Calculated properties

Q: What does CCSD(T)//ωB97X-D3(BJ) give for gas-phase RuCl⁺ production via e⁻ + RuCl(OH) → RuCl⁺ + OH + 2e⁻ (remark: not checked against measurements)?
A: The thermochemical threshold at 0 K is 12.05 eV.

Task: estimate the ωB97M-V/SMD//B3LYP-D4 with no outer waters result for the [TaF₅(OH)]⁻ anion in water (octahedral, spin multiplicity 1).
Answer: HOMO level -12.022 eV, LUMO level (possibly a diffuse orbital) 0.917 eV, continuum solvation energy -230.0 kJ mol⁻¹ and molecular dipole moment referenced to the center of mass 5.39 D